DFT results

Formula	Symmetry	System	Method	Remark	Result
Ru-Co-Ni-Al compound Ru<sub>2</sub>Co<sub>3</sub>NiAl<sub>6</sub>	#47	point defect V<sub>Al</sub><sup>0</sup> (next to 6 Al, 4 Co and 4 Ru), relative to the pure elements, supercell of 24 atoms	HSE06 hybrid DFT	doubtful: it includes the strain energy of another functional's geometry	defect formation energy 5.04 eV
tantalum niobium carbide (Ta<sub>4</sub>Nb<sub>2</sub>C<sub>3</sub>)	#157	-	HSE06 hybrid DFT	-	density of states N(E) averaged over approximately E<sub>F</sub> ± 0.4 eV 0.209 states/eV per atom